DFT results

## Cu3Au-type Pt3Sn
r2SCAN results
electronic density of states near the Fermi level (within about 0.2 eV): 0.273 states/eV per atom
average electron speed at the Fermi level: 3.202 10⁵ m/s

## LiSbO3 (R-3), -4.5% biaxial strain in the (11-20) plane
HSE06@PBE results
calculated direct band gap: 4.670 eV